Simulation summary

[r²SCAN] sodium lutetium oxide (NaLuO2) (R-3m, no. 166): computed band gap = 4.4 eV